We ran SevenNet-l3i5 (machine-learned potential) on Al_In in PdAu₃In (space group #15) (1 in every 6 substituted) and found that its substitution energy is -0.3 eV.

We ran DFT-r2SCAN on the (0001) surface of Cu (space group R-3m) (12.4 Å film) and found that its calculated band gap is 0.0 eV. In experiments on bulk Cu (Fm-3m), the band gap is 0 eV (a metal, no gap).

When a (112̄0) slab of BaHfAs₂ (space group #194) (6.0-Å-thick slab) is calculated with DFT-PBEsol, the density of states within about 0.2 eV of the Fermi level is 0.561 states/eV per atom.

We ran HSE12 on CoSn2 (space group I4/mcm) and found that its density of states within about 0.4 eV of the Fermi level is 0.275 states/eV per atom.

When a (110) slab of BaPdTe (space group #109) (11.4-Å-thick slab) is calculated with BEEF-vdW, the ionization potential is 3.6 eV.

When RhNi₄Cu₄ (space group #139) is calculated with DFT-r2SCAN, the volume is 11 Å³ per atom.

We ran DFT-HSE06 on Mg_Ca in Ca₂LaIn₉ (space group #123) (1 in every 4 substituted) and found that its substitution energy is 1.3 eV.

We ran r2SCAN+SOC on LaPd2Au (space group Pmma) (remark: doubtful: it includes the strain energy of another functional's geometry) and found that its energy of formation is -0.8 eV per atom.

We ran DFT-r2SCAN on ordered Ba₁.₅Sr₁.₅Sn₀.₅Ge₀.₅O (space group #166) and found that its volume is 29 Å³ per atom.

When W₂O₃I₂Br₂ (space group #1) is calculated with r2SCAN+rVV10, the volume is 24 Å³ per atom.

When Sb_Ge (4-fold site) in Ti₄Pt₃NiGe₄ (space group #115) (1 in every 16 substituted) is calculated with PET-OMat-S+D3(BJ) (machine-learned potential), the substitution energy is 0.3 eV.

When V_Pt× (site 2 of 4) in Pt₉Pd₂Sb (space group #123) (24-atom host supercell) is calculated with r2SCAN+D3(BJ)-ATM+SOC, the density of states within about 0.4 eV of the Fermi level is 0.980 states/eV per atom.

We ran r2SCAN+D3(BJ)-ATM on an isolated sheet of SnAu₂F₈ (space group #2) (1 layer thick) and found that its cleavage energy is 0.3 J/m².

When La3NTeSe (space group P21/m) is calculated with PET-OMat-S (machine-learned potential), the volume is 31 Å³ per atom.

When a (001) slab of Zr₈Cu (space group #139) (4.2-Å-thick slab) is calculated with r2SCAN+D3(BJ), the work function is 3.7 eV.

When DyAgCu₄ (space group #216) is calculated with PBEsol+U, the largest spin moment on one atom is 4.427 μB.